First-principles data

| compound | symmetry | system | functional | remark | surface energy [J/m2] |
|---|---|---|---|---|---|
| intermetallic Pt<sub>3</sub>Cu<sub>2</sub> (10-10) surface | P-3m1 | 7.0 Å thin film | SevenNet-0 (machine-learned potential) | - | 1.91 |
| Rb<sub>2</sub>AgCl<sub>7</sub> (rubidium silver chloride) | C2/m | (100) face, 10.0 Å thin film | r2SCAN+rVV10 | - | 0.26 |
| Y<sub>2</sub>CuSe (yttrium copper selenide) | Cmcm | (100) face, 7.7 Å thin film | HSE06 | doubtful: it includes the strain energy of another functional's geometry | 1.21 |
| SrHOCl (11-20) surface | P6<sub>3</sub>mc | 10.3 Å thin film | vdW-DF3-opt2 | doubtful: it includes the strain energy of another functional's geometry | 0.57 |
| intermetallic HfIr<sub>2</sub>Zn (110) surface | Fm-3m | 6.6 Å thin film | PBEsol | - | 2.29 |
| CdHgZn<sub>3</sub>Te<sub>5</sub> (cadmium mercury zinc telluride) | R3m | (11-20) face, 6.6 Å thin film | HISS | doubtful: it includes the strain energy of another functional's geometry | 0.27 |
| CsHSe | P21/m | (110) surface, 10.8 Å film | mBEEF | doubtful: it includes the strain energy of another functional's geometry | 0.10 |
| Ti<sub>4</sub>SnTe<sub>8</sub> (titanium tin telluride) | F-43m | (001) face, 16.9 Å thin film | r2SCAN | doubtful | 0.18 |
| intermetallic BaIr<sub>2</sub>PdGa<sub>4</sub> (11-20) surface | R-3m | 10.6 Å thin film | optB88-vdW | doubtful: it includes the strain energy of another functional's geometry | 1.17 |
| Ti5Ni7 | P-3m1 | (10-10) surface, 4.1 Å film | HISS | doubtful: it includes the strain energy of another functional's geometry | 2.23 |
| intermetallic NiAl<sub>5</sub> (10-10) surface | P-3m1 | 4.9 Å thin film | MACE-MPA-0 (machine-learned potential) | - | 1.01 |
| Ca3AuSn3Ge2 | P-62m | (10-10) surface, 13.0 Å film | r2SCAN | - | 0.54 |